Simulation summary

[DFT (PBE)] tetragonal ZnGeSb2 (P-4m2): unit-cell edge length a = 4.327 Å, lattice parameter c = 5.521 Å
[DFT (PBEsol)] RbSrCO3F, film, in (11-20) orientation,, about 8 Å thick, with S for the outermost O: mean distance to the closest neighbouring atom = 1.875 Å, thickness excluding van der Waals radii = 8.491 Å, d_NN between a substituted site and the rest of the film = 1.723 Å
[DFT (PBE)] orthorhombic MnPBr (Pca21), (100) slab, 8.8 Å film (remark: not the ground state): surface energy σ = -0.3 J/m²
[DFT (LDA)] SiC (I-4m2), Bi substituting for Si, under +0.5% of biaxial strain in the (001) plane, 1 in 16 (remark: doubtful: it includes the strain energy of another functional's geometry): ΔE_sub = 5.9 eV
[MACE-MPA-0 (machine-learned potential)] B2 NiAl (Pm-3m), (110) surface, 4.1 Å film: surface energy σ = 1.7 J/m²
[AM05] ε-TaN (P-62m), (10-10) slab, 12.0 Å film (remark: doubtful: the k-mesh, or the interpolation on it, may be too coarse): density of states within about 0.2 eV of the Fermi energy = 0.352 states/eV per atom
[vdW-DF-C09] trigonal MgAl2 (P-3m1), (11-20) slab, 7.4 Å film (remark: doubtful): density of states within about 0.2 eV of the Fermi energy = 0.535 states/eV per atom
[DFT (PBEsol)] LiVOS (R3m), (11-20) surface, 7.4 Å film (remark: doubtful: the cells may differ in a second way, such as a distortion that only some of them made, so their differences needn't come from the stated change): surface energy σ = 0.5 J/m²
[DFT (LDA)] monoclinic Ni3Zn2Sn2 (C2/m): theoretical energy gap = 0.0 eV
[DFT (PBE)] pyrite-type MgTe2, (111) slab, 8.2 Å film: surface energy σ = 0.5 J/m²
[PBE+D3(BJ)] 2H-SnS2 (P-3m1): V/N = 23 Å³ per atom
[optB88-vdW] monoclinic W2S3Se (Cm), two-dimensional crystal, 1 layer (remark: doubtful): ionization potential (IP) = 5.4 eV